Simulation summary

Calculations on Ca_Zn in Zn₄SeS₃ (space group P4̄3m, cubic) (ordered phase of the alloy) with DD-RSH-CAM (remark: a charge may not be stable; a further charge may be stable) yield a most positive stable charge of 2 e and a lowest charge state that is stable of 0.00 e.

Calculations on vanadium (V, which isn't a vacancy) on Ge's site in Ge4SeS3 (space group P-1) (an ordered alloy, on the 2i site with 3 S neighbours at a mean 2.44 Å) with r2SCAN+rVV10 with HSE06 band edges (remark: a charge may not be stable; this method missed its lab check) yield a most positive stable charge of 1 e and a lowest charge state that is stable of 0.00 e.

Calculations on Mg_Al in GaAlSb₂ (space group P4̄m2, tetragonal) (ordered phase of the alloy) with r2SCAN+rVV10 with HSE06 band edges (remark: this method missed its lab check) yield a most positive stable charge of 0.00 e and a lowest charge state that is stable of -1 e.

Calculations on Sr on Zr's site in ZrSiO4 (space group I41/amd) with DD-RSH-CAM (remark: a further charge may be stable) yield a most positive stable charge of 0.00 e and a lowest charge state that is stable of -2 e.

Calculations on Sr_Al in Al₈SbAs₇ (space group F4̄3m, cubic) (ordered-alloy host, Wyckoff position 16e, coordinated by 4 As atoms (mean bond length 2.48 Å)) with DD-RSH-CAM (remark: a further charge may be stable; this method missed its lab check) yield a most positive stable charge of 0.00 e and a lowest charge state that is stable of -1 e.

Calculations on Sn_Zn in MgZn₇Se₈ (space group F4̄3m, cubic) (ordered alloy, Wyckoff position 4b, coordinated by 4 Se at an average distance of 2.47 Å) with hybrid DFT (HSE06) (remark: a further charge may be stable) yield a most positive stable charge of 2 e and a lowest charge state that is stable of 0.00 e.

Calculations on Arᵢ in rhombohedral bismuth(III) selenide with hybrid DFT (HSE06) (remark: the carriers may be the host's own; a charge may not be stable; a lower state may be missing; the guest may have taken a host atom's site; a further charge may be stable; this method missed its lab check) yield a most positive stable charge of 2 e.

Calculations on Ag on Al's site in AlSb (space group F-43m) with r2SCAN+rVV10 with HSE06 band edges yield a most positive stable charge of 0.00 e and a lowest charge state that is stable of -2 e.

Calculations on Se_N in ScAl₇N₈ (space group Cm, monoclinic) (ordered alloy, Wyckoff position 2a, coordinated by 4 Al at an average distance of 1.94 Å) with hybrid DFT (HSE06) (remark: a lower state may be missing; a further charge may be stable; this method missed its lab check) yield a most positive stable charge of 1 e and a lowest charge state that is stable of 0.00 e.

With r2SCAN with HSE06 band edges, we obtain for Ir_Mg in MgZn₃Se₄ (space group P4̄3m, cubic) (ordered phase of the alloy) (remark: a charge may not be stable) a most positive stable charge of 3 e.

With hybrid DFT (HSE06), we obtain for La on Ge's site in rutile GeO2 (space group P42/mnm) (remark: a further charge may be stable; not checked against measurements) a most positive stable charge of 0.00 e and a lowest charge state that is stable of -1 e.

With r2SCAN with HSE06 band edges, we obtain for Ag_Zr in HZO (HfZrO₄) (space group Cmmm, orthorhombic) a most positive stable charge of 1 e and a lowest charge state that is stable of -3 e.